Computed values

rev-vdW-DF2//r2SCAN+rVV10 gives the etch step (*Cl)2(*O)3AlCl → the surface without it + AlCl3(g) (AlCl3 leaving; once the site has reacted with 3 HCl) on bare α-Al2O3(0001) (1.37 nm² cell) (remark: not checked against measurements) a reaction energy (to the separated products) of 5.50 eV.

r2SCAN+rVV10 predicts that the reaction MoCl5 → MoCl5* (between the inhibitors) at a full inhibitor layer of ethanol (bound by EtOH → C2H5O* + ½ H2; 6.7 per nm²), less one molecule per cell, on bare W(110) (1.48 nm² cell) (remark: not checked against measurements; the inhibitors move aside, over an unknown barrier; the reference layer relaxed to a lower form) has a reaction energy (from the separated reactants to the adsorbed products) of -4.43 eV.